Calculated properties

At the r2SCAN+rVV10 level, (cyclopentadienyl)tris(dimethylamido)zirconium adsorbed on a full inhibitor layer of butanethiol (bound by BuSH + OH* → C4H9S* + H2O; 3.3 per nm²) on a-HfO2 with an OH site density of 6.7 sites/nm² (1.19 nm² supercell) (remark: not checked against measurements; one patch of a glass that a learned potential made) shows a molecular adsorption energy (negative if bound) of -0.81 eV. At the r2SCAN+rVV10 level, the reaction Mo(CO)6 → Mo(CO)5* + CO* at a full inhibitor layer of butyltrihydroxysilane (bound by Si(nBu)(OH)3 → SiC4H11O3* + ½ H2; 5.6 per nm²), less one molecule per cell, on TiN (100), bare (1.78 nm² supercell) (remark: not checked against measurements; a surface atom is drawn up, over an unknown barrier; from a constrained structure, not a true saddle; its electronic state is in doubt) shows a transition-state energy (relative to the separated reactants) of 5.30 eV, an activation barrier (from the adsorbed state) of 5.92 eV and a shift of the transition-state energy by the inhibitor (inhibited less uninhibited surface, each at its best site) of 6.38 eV. According to r2SCAN+rVV10, the reaction Cl* + RuO4 → RuO4Cl* (bound by one of its O in the place of that Cl) on (101) surface of α-cristobalite SiO2 with an areal chlorine density of 4.9 nm⁻² (1.63 nm² supercell) has a length of the new Ru-Cl bond in the product of 2.35 Å and a length of the new O-Si bond in the product of 1.62 Å. According to transition-state theory on rev-vdW-DF2//r2SCAN+rVV10, the reaction [C3H4F3S]* + HfCl4 → Cl* + [C3H4F3S]HfCl3 at a full inhibitor layer of CF3C2H4SH (bound by CF3C2H4SH → C3H4SF3* + ½ H2; 6.1 per nm²) on clean Cu(111) (10 Pa gas pressure, 1.48 nm² cell) (remark: not checked against measurements; a higher saddle may lie on the way; a surface atom is drawn up, over an unknown barrier; an inhibitor lifts off the surface, over an unknown barrier; from a constrained structure, not a true saddle; the products lie above the transition state; the separated products may be too high; with estimated vibrations) has a log10 of the net rate per site in s⁻¹, ignoring competing reactions (150 °C) of -25.4, a log10 of the net rate per site in s⁻¹, ignoring competing reactions (250 °C) of -20.5 and a log10 of the net rate per site in s⁻¹, ignoring competing reactions (350 °C) of -17.2. At the transition-state theory on r2SCAN+rVV10 level, the reaction [C6H5N]H* + MoO2Cl2 → [C6H5N]MoOCl2(OH)* at a full inhibitor layer of aniline (bound by aniline → C6H6N* + ½ H2; 3.3 per nm²) on clean Ru(10-10) (10 Pa gas pressure, 0.92 nm² cell) (remark: not checked against measurements; an unconfirmed saddle; its electronic state is in doubt; r2SCAN+rVV10's magnetism here may be an artefact; the product can fall back, so it assumes a further step that takes 1 s; with estimated vibrations) shows a log10 of the net rate per site in s⁻¹, ignoring competing reactions (250 °C) of -3.3, a log10 of the net rate per site in s⁻¹, ignoring competing reactions (400 °C) of -5.6 and a log10 of the net rate per site in s⁻¹, ignoring competing reactions (550 °C) of -7.0. At the RPBE//r2SCAN+rVV10 level, the reaction PC8H19O3* → C8H18 + PHO3* at a full inhibitor layer of octylphosphonic acid (bound by OctPO3H2 → PC8H18O3* + ½ H2; 5.4 per nm²) on clean W(110) (1.48 nm² supercell) (remark: r2SCAN+rVV10 missed its lab check on layers' densities and losses) shows an activation barrier of 1.90 eV.